1. β-silicon nitride, Tc dopant on a Si site, ground-state structure at each charge state q: HSE06 (remark: the supercell may bias an open shell's anisotropy; not checked against measurements) CTL (0/-1) referenced to the valence band edge, cell volume changed hydrostatically by -1.5% 3.125 eV, CTL (0/-1) referenced to the valence band edge, cell volume changed hydrostatically by +1.5% 3.085 eV, ε(0/-1) − E_VBM at -2% biaxial (001) strain 3.146 eV, ε(0/-1) − E_VBM at +2% biaxial (001) strain 3.087 eV, thermodynamic transition level (0/-1) relative to the valence band maximum, uniaxial stress along [100] giving -1% strain, energetically preferred orientation 3.114 eV, thermodynamic transition level (0/-1) relative to the valence band maximum, uniaxial stress along [100] giving +1% strain, energetically preferred orientation 3.072 eV
2. α-quartz silica in No. 154, Al dopant on a Si site, ground-state structure at each charge state q: HSE06 (remark: the supercell may bias an open shell's anisotropy; not checked against measurements) CTL (0/-1) referenced to the valence band edge, cell volume changed hydrostatically by -1.5% 1.313 eV, CTL (0/-1) referenced to the valence band edge, cell volume changed hydrostatically by +1.5% 1.303 eV, ε(0/-1) − E_VBM at -2% biaxial (001) strain 1.323 eV, ε(0/-1) − E_VBM at +2% biaxial (001) strain 1.280 eV, thermodynamic transition level (0/-1) relative to the valence band maximum, uniaxial stress along [100] giving -1% strain, energetically preferred orientation 1.306 eV, thermodynamic transition level (0/-1) relative to the valence band maximum, uniaxial stress along [100] giving +1% strain, energetically preferred orientation 1.290 eV